Relaxed structures from a DFT study of the reaction Al(CH3CH(CH2)CH3)3* → Al(CH3CH(CH2)CH3)2* + CH3CH(CH2)CH3* on Al-terminated θ-CuAl2(001) precovered with 7.1 Cl per nm²

They can include metastable forms and reference structures, such as a clean host or a free molecule. Learned potentials proposed many of the starting structures, and made any amorphous part.

A slab (Al80Cl13Cu30), relaxed in rev-vdW-DF2 with the first 60 atoms held:
123
Lattice="13.5152 0 0 0 13.5152 0 0 0 27.5" pbc="T T F"
Al 2.275 0.068 6
Al 5.474 0.428 6
Al 13.447 2.275 6
Al 3.131 2.635 6
Al 7.681 2.771 6
Al 10.88 3.131 6
Al 5.338 4.978 6
Al 8.537 5.338 6
Al 13.087 5.474 6
Al 2.771 5.834 6
Al 10.744 7.681 6
Al 0.428 8.041 6
Al 4.978 8.177 6
Al 8.177 8.537 6
Al 2.635 10.384 6
Al 5.834 10.744 6
Al 10.384 10.88 6
Al 0.068 11.24 6
Al 8.041 13.087 6
Al 11.24 13.447 6
Cu 0 0 7.218
Cu 9.461 1.352 7.218
Cu 5.406 2.703 7.218
Cu 1.352 4.055 7.218
Cu 10.812 5.406 7.218
Cu 6.758 6.758 7.218
Cu 2.703 8.109 7.218
Cu 12.164 9.461 7.218
Cu 8.109 10.812 7.218
Cu 4.055 12.164 7.218
Al 3.987 0.924 8.435
Al 7.186 1.284 8.435
Al 11.736 1.419 8.435
Al 1.419 1.779 8.435
Al 9.393 3.627 8.435
Al 12.591 3.987 8.435
Al 3.627 4.122 8.435
Al 6.826 4.482 8.435
Al 1.284 6.33 8.435
Al 4.482 6.69 8.435
Al 9.033 6.826 8.435
Al 12.232 7.186 8.435
Al 6.69 9.033 8.435
Al 9.889 9.393 8.435
Al 0.924 9.529 8.435
Al 4.122 9.889 8.435
Al 12.096 11.736 8.435
Al 1.779 12.096 8.435
Al 6.33 12.232 8.435
Al 9.529 12.591 8.435
Cu 0 0 9.653
Cu 9.461 1.352 9.653
Cu 5.406 2.703 9.653
Cu 1.352 4.055 9.653
Cu 10.812 5.406 9.653
Cu 6.758 6.758 9.653
Cu 2.703 8.109 9.653
Cu 12.164 9.461 9.653
Cu 8.109 10.812 9.653
Cu 4.055 12.164 9.653
Al 2.288 0.16 10.699
Al 13.329 2.318 10.725
Al 5.839 10.693 10.689
Al 3.119 2.663 10.754
Al 7.653 2.793 10.795
Al 13.062 5.48 10.839
Al 0.467 7.98 10.842
Al 8.235 8.524 10.782
Al 10.418 10.888 10.816
Al 0.191 11.21 10.778
Al 8.004 13.06 10.816
Al 5.532 0.435 10.937
Al 5.328 5.011 10.877
Al 8.541 5.311 10.872
Al 2.775 5.819 10.893
Al 10.777 7.674 10.855
Al 4.991 8.173 10.862
Al 2.678 10.352 10.95
Al 11.163 13.485 10.909
Al 10.767 3.144 10.955
Cu 1.271 4.089 12.045
Cu 13.407 0.04 12.123
Cu 10.828 5.385 12.141
Cu 6.815 6.829 12.104
Cu 12.307 9.45 12.1
Cu 8.242 10.747 12.093
Cu 9.323 1.35 12.167
Cu 5.347 2.761 12.175
Cu 2.784 8.023 12.165
Cu 4.106 12.164 12.177
Al 12.025 11.72 12.905
Al 3.742 0.968 13.033
Al 1.785 12.3 12.979
Al 11.722 1.683 13.136
Al 1.143 1.873 13.131
Al 10.012 9.206 13.109
Al 6.792 4.614 13.202
Al 4.313 9.792 13.16
Al 6.258 11.601 13.216
Al 3.329 3.7 13.283
Al 9.03 6.683 13.271
Al 12.18 7.195 13.259
Al 9.002 12.738 13.346
Al 12.707 4.244 13.386
Al 1.368 6.26 13.36
Al 7.124 8.947 13.414
Al 0.926 9.163 13.373
Al 7.326 2.034 13.502
Al 4.768 7.016 13.51
Al 9.479 3.761 13.55
Cl 1.385 11.063 14.84
Cl 10.739 12.136 14.818
Cl 7.269 12.532 15.028
Cl 2.678 4.997 15.059
Cl 5.752 5.528 15.083
Cl 11.128 8.32 15.097
Cl 10.552 2.305 15.162
Cl 4.273 8.555 15.242
Cl 9.172 5.515 15.268
Cl 0.944 7.888 15.289
Cl 12.808 4.818 15.499
Cl 7.683 8.882 15.529
Cl 6.887 2.158 15.627
